With RPBE on r2SCAN geometries, we obtain for substitutional Rh on the Si site in Mo3Si in Pm-3n (Δμ_i ≤ 0 and vacancy E_f ≥ 0 as the only bounds on the rich limits, no limits from other compounds) (remark: not checked against measurements) a dissolution energy of Rh from bulk Rh (Mo-rich) of -0.04 eV and a dissolution energy of Rh from bulk Rh (Si-rich) of 1.19 eV.

Calculations on a complex of interstitial H and antisite Ga on the As sublattice in cubic GaAs (charge-state-specific ground-state geometry) with HSE06 yield a change in charged-state formation energy at E_F = VBM, q = -1, hydrostatic ΔV/V = -1.5% of 77 meV, a change in charged-state formation energy at E_F = VBM, q = -1, hydrostatic ΔV/V = +1.5% of -82 meV, an E_f(ε) − E_f(0) for charge state q = -1 with E_F at the VBM, biaxial strain ε = -2% in the (001) plane, most favorable orientation of 20 meV, an E_f(ε) − E_f(0) for charge state q = -1 with E_F at the VBM, biaxial strain ε = +2% in the (001) plane, most favorable orientation of -275 meV, a ΔE_form (-1% strain, uniaxial stress ∥ [110], q = -1, E_F at VBM, most stable orientation) of -35 meV and a ΔE_form (+1% strain, uniaxial stress ∥ [110], q = -1, E_F at VBM, most stable orientation) of -69 meV.

With HSE06, we obtain for interstitial Ni in monoclinic HfO2 (overall spin moment 0 μB when the defect charge is +2, 1 μB when it is +1) an ε(+2/+1) − E_v of 2.70 eV and an E_c − ε(+2/+1) of 3.02 eV.

With r2SCAN, we obtain for Pt in Fm-3m (in tension along [100], other stresses relaxed) (remark: a lower, probably false magnetic state was set aside) a lateral strain ε_lat normal to the plane containing the load axis and [010] at 1% longitudinal tensile strain of -0.4 %, a lateral strain ε_lat normal to the plane containing the load axis and [010] at 2.5% longitudinal tensile strain of -1.0 % and a lateral strain ε_lat normal to the plane containing the load axis and [010] at 5% longitudinal tensile strain of -1.9 %.

Calculations on the band of the O-H stretch of weakly hydrogen-bonded OH bonded to Si (the higher in wavenumber of 2 such; 2 modes per cell) at the reacting site after the step O-H* + HfCp2Me2 → O-Hf(C5H5)2Me* + CH4 on hydroxylated α-cristobalite SiO2(101) (single silanols, 4.9 OH/nm²) (in-plane cell area of 1.6 nm²) with r2SCAN+rVV10 (remark: not checked against measurements; the product may have lower forms) yield a surface-normal component of the infrared intensity per cell of 56 km/mol.

Calculations on an O atom (bonded to 1 In and 2 Ga; 3.31 Å from the defect) at an O vacancy (charge +2; the missing O was bonded to 2 In and 1 Ga; nearest metals In at 2.3 Å, In at 2.4 Å, Ga at 3.3 Å, In at 3.4 Å and In at 3.6 Å) in amorphous In-Ga-O with In:Ga = 1:1 with HSE06 on r2SCAN geometries (remark: such values missed their lab check; a learned potential made the glass) yield a ¹⁷O NMR quadrupolar coupling parameter C_Q of 6.48 MHz.

With PBEsol on HSE06 geometries, we obtain for a complex of substitutional Sc on the Si site and substitutional Be on the Si site in 4H-SiC (4H polytype, charge 0, spin 1/2, on the quasi-cubic site of Si and the quasi-cubic site of Si, about C1 symmetry, nucleus: Si with 4 C at 1.85 to 1.90 Å, 4.01 Å from the atom with the most spin, mean of 2 alike) a Voronoi spin population of the atom of 0.007 electrons.

Calculations on gaseous Mg(NH2) (name: amidomagnesium) with binary-encounter-Bethe (BEB) theory on G0W0 levels//ωB97X-D3(BJ) (remark: not checked against measurements) yield a total ionisation cross section σ_ion for 8 eV electrons of 0.193 Å², a total ionisation cross section σ_ion for 10 eV electrons of 0.991 Å², a total ionisation cross section σ_ion for 12 eV electrons of 1.77 Å², a total ionisation cross section σ_ion for 15 eV electrons of 2.88 Å², a total ionisation cross section σ_ion for 20 eV electrons of 4.36 Å² and a total ionisation cross section σ_ion for 30 eV electrons of 5.90 Å².